Computed values

antiperovskite Sr3SnO by PBE => mean atomic volume 27.7 Å3/atom